Computed values

At the r2SCAN+rVV10 level, RuNaK2Cl6 (space group C2/m, No. 12) shows a formation energy of -1.68 eV/atom.

At the r2SCAN+rVV10 level, YBaNaCl6 (space group P-31c, No. 163) shows a formation energy of -2.65 eV/atom.

According to r2SCAN, Ti4GaC2Bi (space group P-6m2, No. 187) has a formation energy of -0.70 eV/atom.

At the r2SCAN+rVV10 level, Sr8P5Cl (space group I-4, No. 82) shows a formation energy of -1.50 eV/atom.

According to r2SCAN+rVV10, C22H34Cu2I2O4S4 (space group C2/m) has a formation energy of -0.19 eV/atom.

At the r2SCAN level, Sn2Au4La3 (space group C2/m, No. 12) shows a formation energy of -0.92 eV/atom.

At the r2SCAN level, Nd2La2O4Se3 (space group Amm2, No. 38) shows a formation energy of -3.08 eV/atom.

According to r2SCAN+rVV10, C19H15ClN2O (space group P-1, No. 2) has a formation energy of -0.06 eV/atom.

According to r2SCAN, Ga2CoLa (space group Cmmm, No. 65) has a formation energy of -0.51 eV/atom.

According to r2SCAN+rVV10, Ba3S5H4 (space group P-3m1, No. 164) has a formation energy of -1.27 eV/atom.

According to r2SCAN, GaZnAg4 (space group Pmm2, No. 25) has a formation energy of 0.00 eV/atom.

At the r2SCAN level, GaScSr2O5 (space group Cmc21, No. 36) shows a formation energy of -3.01 eV/atom.

According to r2SCAN, SnAlPt (space group F-43m, No. 216) has a formation energy of -0.70 eV/atom.

According to r2SCAN, RbLuZnO3 (space group Cmcm) has a formation energy of -2.45 eV/atom.

At the r2SCAN level, Y5Sc4In4 (space group I4/m) shows a formation energy of -0.42 eV/atom.

At the r2SCAN+U level, W4MgO12 (space group P1, No. 1) shows a formation energy of -2.22 eV/atom.

According to r2SCAN, Al5Ga4Ag (space group C2/m, No. 12) has a formation energy of 0.07 eV/atom.

According to r2SCAN+rVV10, C10H9BrO5 (space group P-1, No. 2) has a formation energy of -0.33 eV/atom.

According to r2SCAN, Ag3V2Sb4 (space group P63/mmc, No. 194) has a formation energy of -0.06 eV/atom.

According to r2SCAN, TcMg2O4 (space group Imm2, No. 44) has a formation energy of -2.42 eV/atom.

At the r2SCAN+rVV10 level, C16H18S2 (space group P-1, No. 2) shows a formation energy of -0.04 eV/atom.

According to r2SCAN, Zr2Sb (space group C2/m, No. 12) has a formation energy of -0.73 eV/atom.

According to r2SCAN+U, V4O3F9 (space group C2, No. 5) has a formation energy of -2.96 eV/atom.

According to r2SCAN, Y6Ga2S (space group P21/c) has a formation energy of -0.86 eV/atom.